Simulation summary

organosilicate glass (SiCOH) with 25% of the bridging O atoms replaced by CH$_2$ (Si$_{32}$C$_{16}$O$_{48}$H$_{32}$ supercell), one CH4 molecule, at rest in the lowest-energy site of one cell, centered 2.9 Å from the nearest atom of the pristine glass, shortest H–H contact 2.57 Å by r²SCAN+rVV10 (remark: the glass is a bond-switching model) -> net charge of the molecule from Bader analysis 0.00 e, internuclear distance of the longest bond in the molecule 1.093 Å, maximum atomic displacement of the glass 0.06 Å, deformation energy of the glass 0.00 eV